Simulation summary

compound & symmetry & method & remark & E_f [eV/atom] \\
\hline
CdMg2Se5Zn2 & I-4m2 & LAK & doubtful: it includes the strain energy of another functional's geometry & -1.1 \\